Calculated properties

Q: What does DFT-r2SCAN give for SrTiGe2O7 [#5] (at 600 K)?
A: The frequency ω at which the normalized cumulative κL of 100 nm grains reaches 50% is 93 cm⁻¹ and the frequency ω at which the normalized cumulative κL of 100 nm grains reaches 90% is 343 cm⁻¹.

Q: What does DFT-r2SCAN give for Pd7Se2 [#14] (at 300 K)?
A: The frequency ω at which the normalized cumulative κL of 100 nm grains reaches 50% is 42 cm⁻¹ and the frequency ω at which the normalized cumulative κL of 100 nm grains reaches 90% is 113 cm⁻¹.

Task: estimate the r²SCAN+U result for Ba3CoRu2O9 [#63] (at 600 K).
Answer: frequency ω at which the normalized cumulative κL of 100 nm grains reaches 50% 63 cm⁻¹ and frequency ω at which the normalized cumulative κL of 100 nm grains reaches 90% 317 cm⁻¹

Q: What does DFT-r2SCAN give for KNaLaTaO5 [P4/nmm] (at 300 K)?
A: The frequency ω at which the normalized cumulative κL of 100 nm grains reaches 50% is 62 cm⁻¹ and the frequency ω at which the normalized cumulative κL of 100 nm grains reaches 90% is 364 cm⁻¹.

Q: What does DFT-r2SCAN give for ordered Mg0.5Zn0.5S [#26] (at 600 K)?
A: The frequency ω at which the normalized cumulative κL of 100 nm grains reaches 50% is 73 cm⁻¹ and the frequency ω at which the normalized cumulative κL of 100 nm grains reaches 90% is 157 cm⁻¹.

Q: What does r²SCAN+U give for MnSO4 [#31] (at 300 K)?
A: The frequency ω at which the normalized cumulative κL of 100 nm grains reaches 50% is 78 cm⁻¹ and the frequency ω at which the normalized cumulative κL of 100 nm grains reaches 90% is 186 cm⁻¹.

Task: estimate the r²SCAN+rVV10 result for CrP2S7 [C2] (at 300 K).
Answer: frequency ω at which the normalized cumulative κL of 100 nm grains reaches 50% 54 cm⁻¹ and frequency ω at which the normalized cumulative κL of 100 nm grains reaches 90% 224 cm⁻¹

Task: estimate the r²SCAN+U result for CuCo3(PO4)4 [#6] (at 300 K).
Answer: frequency ω at which the normalized cumulative κL of 100 nm grains reaches 50% 79 cm⁻¹ and frequency ω at which the normalized cumulative κL of 100 nm grains reaches 90% 215 cm⁻¹

Task: estimate the DFT-r2SCAN result for KYP4O12 [C2/c] (at 300 K).
Answer: frequency ω at which the normalized cumulative κL of 100 nm grains reaches 50% 73 cm⁻¹ and frequency ω at which the normalized cumulative κL of 100 nm grains reaches 90% 474 cm⁻¹

Task: estimate the r²SCAN+U result for Ba3Fe2TiO9 [#186] (at 600 K).
Answer: frequency ω at which the normalized cumulative κL of 100 nm grains reaches 50% 64 cm⁻¹ and frequency ω at which the normalized cumulative κL of 100 nm grains reaches 90% 277 cm⁻¹

Q: What does r²SCAN+rVV10 give for Nb2S9 [P-1] (at 600 K)?
A: The frequency ω at which the normalized cumulative κL of 100 nm grains reaches 50% is 43 cm⁻¹ and the frequency ω at which the normalized cumulative κL of 100 nm grains reaches 90% is 115 cm⁻¹.

Task: estimate the DFT-r2SCAN result for BeGeN2 [#33] (at 300 K).
Answer: frequency ω at which the normalized cumulative κL of 100 nm grains reaches 50% 149 cm⁻¹ and frequency ω at which the normalized cumulative κL of 100 nm grains reaches 90% 302 cm⁻¹